Calculated properties

## Sr4SnPbS6 (No. 5)
B3PW91 results
remark: doubtful: it includes the strain energy of another functional's geometry
ΔH_mix relative to Sr2SnS3 (C2/c) and Sr2PbS3 (C2/c): 0.064 meV atom⁻¹